Task: estimate the PBEsol on r2SCAN+rVV10 geometries result for an isolated slab with 8 metal-atom layers built from bulk ferroelectric Pca21 Hf0.5Zr0.5O2 in the (001) orientation (P_s along c, interleaved Hf and Zr atomic layers, H⁺(ads) on the negative surface and OH⁻(ads) on the positive, 1 each per 26 Å² cell) (remark: not checked against measurements).
Answer: γ_surf (mean of both faces, relative to the crystal and free H2O at 0 K) 1.20 J m-2, energy above the monoclinic bulk (space group P21/c), with H2O referenced to the free molecule at 0 K 302.6 meV per cation and energy of the parent bulk crystal relative to the bulk monoclinic (P21/c) phase 55.8 meV per cation

Q: What does PBEsol on r2SCAN+rVV10 geometries give for an unsupported 6-cation-layer ZrO2 (100) slab cleaved from the monoclinic P21/c phase (relaxed in-plane lattice parameters, as-cut surface areas, clean surfaces) (remark: not checked against measurements)?
A: The γ_surf (mean of both faces) is 1.59 J m-2, the energy with respect to the bulk monoclinic (P21/c) phase is 459.1 meV per cation and the absolute difference in E_vac between the top and bottom surfaces is 0.00 eV.

Q: What does r2SCAN+rVV10//rev-vdW-DF2 give for the (001) face of Al3Nb (I4/mmm, #139) (outer planes as cut: Al2/AlNb/Al2/AlNb at depths of 0.0/2.2/4.3/6.5 Å, axes: 3.8 × 3.8 × 8.6 Å) (remark: not checked against measurements)?
A: The γ_surf (at mid-range chemical potentials) is 2.18 J m-2.

Q: What does PBEsol on r2SCAN+rVV10 geometries give for an unsupported 6-cation-layer HfO2 (001) slab cleaved from the monoclinic P21/c phase (26 Å² surface cell, 2 O swapped for NH on each of the top and bottom faces) (remark: not checked against measurements)?
A: The γ_surf (mean of both faces, relative to the crystal and free NH3 and H2O at 0 K) is 2.80 J m-2, the formation energy relative to bulk monoclinic P21/c and gas-phase NH3 and H2O at 0 K is 769.0 meV per cation and the substitution energy relative to the clean slab, per O replaced by NH, with NH3 as reactant and H2O as by-product (negative if exothermic) is 0.909 eV.

Q: What does r2SCAN+rVV10 give for a freestanding (001)-oriented rutile TiO2 (P42/mnm) film 10 cation layers thick (2×2 slab, coverage of 4 NH3 per 84 Å² on each face) (remark: not checked against measurements)?
A: The γ_surf (mean of both faces, relative to the crystal and free NH3 at 0 K) is 0.72 J m-2.